First-principles data

formula & system & theory & remark & ²⁷Al isotropic hyperfine coupling constant [MHz] & ²⁷Al anisotropic hyperfine constant b (A∥ = a + 2b) [MHz] \\
\hline
α-aluminium oxide & defect pair of a Hf dopant on an Al site and a La dopant on an Al site, charge 0, spin 1/2, about C3 symmetry, nucleus: Al with 6 O at 1.84 to 2.01 Å, 3.57 Å from the atom with the most spin, mean of 3 alike & r2SCAN on HSE06 geometries & the isotropic part lacks core polarization & 2.54 & 0.47 \\
wurtzite aluminium nitride & defect pair of a B dopant on an Al site and a vacant N site, charge 0, spin 1/2, about Cs symmetry, nucleus: Al with 4 N at 1.88 to 1.91 Å, 2.87 Å from the atom with the most spin, mean of 2 alike, the higher in isotropic coupling's size of 2 such & DD-PBE0 on HSE06 geometries & the isotropic part lacks core polarization & 39.1 & 2.08 \\